DFT results

Calculations on C (space group R-3m) (-1% uniaxial strain along [11-20]) with GFN1-xTB (tight binding) yield a strain energy E_s of 2.907 meV/atom and a uniaxial tensile stress (negative in compression) of -10.90 GPa.